Computed values

According to DFT-r2SCAN, BaBi3O4SeCl [P4/nmm] has a volumetric mass density of 7.71 g/cm³, a formation energy with respect to competing phases of 14 meV/atom and a cohesive energy (E_coh) of 4.02 eV/atom.

Measurements on WO3 (monoclinic, P21/c) find a formation enthalpy of -842.7 kJ/mol (298 K). According to r2SCAN+U, orthorhombic WO3 [Pbcn, No. 60] has a formation energy per atom of -2.20 eV/atom.

According to r2SCANh, NaTiOF3 [Ama2, No. 40] has a formation energy per atom of -3.42 eV/atom.

According to DFT-r2SCAN, Cu6Zn2Al [Immm, No. 71] (spin-orbit: if heavy) has a line resistivity at 8 nm linewidth and 300 K (square cross-section, r2SCAN with any spin-orbit coupling correction) of 11.2 uOhm cm.

At the anisotropic Eliashberg theory in r2SCAN level, LiLaMg2 [Cmcm] shows a r2SCAN superconducting critical temperature from the anisotropic Eliashberg equations of 0.6 K.

According to r2SCAN+U, CoAlO3 [R-3, No. 148] has a magnetic moment per atom of 0.00 Bohr magnetons per atom.

At the DFT-r2SCAN level, BiTiF7 [P21] shows a r2SCAN electronic dielectric constant of 2.83.

According to r2SCAN+rVV10, the (01-12) surface of Fe(OH)F [R3m] (remark: may be polar) has a surface energy per unit area of 0.65 J/m².

According to r2SCAN+rVV10, the (110) surface of Ca9Zr5Sn4N18 [C2/m] has a surface energy per unit area of 1.17 J/m².

At the DFT-r2SCAN level, the (100) surface of NaPb4LaSe6 [I41/amd] shows a surface energy per unit area of 0.25 J/m².

At the DFT-r2SCAN level, Ti2Nb3Co4CuGe5 [C2, No. 5] shows a volumetric mass density of 7.58 g/cm³, a formation energy with respect to competing phases of 18 meV/atom and a cohesive energy (E_coh) of 5.22 eV/atom.

According to DFT-PBEsol, Tb2Al [I4/mcm, No. 140] has a formation energy per atom of -0.19 eV/atom.

At the r2SCAN, for the best-conducting or the mean polarisation level, Pr2ZnSn4 [Pnma, No. 62] shows a lowest plasmon excitation energy (polarization-averaged or polarized along the best-conducting direction) of 13.82 eV.

According to a learned potential, quasi-harmonic to first order, on a structure that the potential relaxed and DFT didn't, Y8SiP6 [Fm-3m, No. 225] has a MLIP-predicted c-axis CTE at 300 K of 8.3 10⁻⁶/K.

At the DFT-r2SCAN level, the (10-10) facet of MAX-phase Ti2AlN shows a surface energy per unit area of 1.87 J/m².

At the HSE06 with independent particles level, Fe2CoAs2P4 [P-1] (wavelength: 248) shows an α at 248 nm based on the HSE06 electronic structure of 158.56 per μm and an electronic dielectric constant ε∞ (HSE06, IPA) of 15.25.